* B11 TiAg in P4/nmm, (100) surface, 10.1 Å film: PBEsol nearest-neighbor distance averaged over all atoms 2.752 Å, height difference between the highest and lowest nuclei in the film 8.613 Å, shortest interatomic distance 2.638 Å
* monoclinic lanthanum orthotantalate, neutral vacancy on the Ta sublattice (V_Ta), 24-atom cell, from the pure elements: PBE formation energy 13.56 eV
* beta-salt of tartar, B dopant on a C site (B_C), 25% B: LAK total spin moment m_s of the cell 1 μB, largest local magnetic moment (spin contribution) 0.302 μB
* silicon(IV) oxide, (100) slab, about 8 Å thick: PBEsol calculated electronic band gap 4.44 eV